First-principles data

Q: What does SevenNet-0 (machine-learned potential) give for CSi5 (R32) (-1% biaxial strain in the (0001) plane)?
A: The E_strained − E_unstrained is 1.802 meV atom⁻¹ and the average in-plane stress (σxx + σyy)/2 (tensile > 0) is -1.762 GPa.

Task: estimate the PET-OMat-S (machine-learned potential) result for BaHg₄Sr₂ (Immm).
Answer: K0 24 GPa